Simulation summary

Task: estimate the DFT-r2SCAN result for isoferroplatinum (FePt3) (uniaxial strain ε = +1.5% along [110]) (remark: not the ground state).
Answer: total magnetic moment per atom 1.19 μB/atom
In the lab, unstrained FePt3 (disordered fcc, Fm-3m) shows a saturation moment per atom of 1 μB (disordered by cold working, low temperature).

Q: What does DFT-r2SCAN give for ThTeF2 (Pmmn)?
A: The min. optical phonon freq. at Γ (imag. as negative) is 65.49 cm^-1.

Q: What does DFT-HSE06 give for Cs2PbBr6 (Fm-3m)?
A: The E_form is -1.27 eV per atom.

Task: estimate the DFT-PBEsol result for HfMoGe (Pnma) (remark: without LO-TO splitting).
Answer: highest-frequency Γ mode without LO–TO splitting 311 cm^-1

Task: estimate the r2SCAN+rVV10 result for Ca3As2P (P-62m).
Answer: E_form -1.29 eV per atom

Q: What does MACE-MPA-0 (machine-learned potential) give for Ti4CuAg (P4/mmm) (remark: without LO-TO splitting)?
A: The highest-frequency Γ mode without LO–TO splitting is 278 cm^-1.

Task: estimate the RS-DDH result for Ag3VTe4 (P-43m).
Answer: theoretical direct band gap 1.531 eV

Task: estimate the HLE17 result for K2Mg2SbP (P4mm) (1/1 SL) (remark: doubtful).
Answer: direction-averaged hole mass m_h (harmonic mean) 0.731 m_e